Computed values

Task: estimate the r2SCAN result for 4H-zinc(II) sulfide.
Answer: computed band-gap energy 2.76 eV
When it is measured, the band gap is 3.85 eV (4H).

Q: What does r2SCAN give for tetragonal CuAl2AsSe2 [I-4m2] (remark: doubtful: two programs disagree under PBEsol)?
A: The orientation-averaged phonon thermal conductivity at 300 K is 8.768 W m⁻¹ K⁻¹ and the κ_l,avg (300 K, no isotope scattering) is 8.901 W m⁻¹ K⁻¹.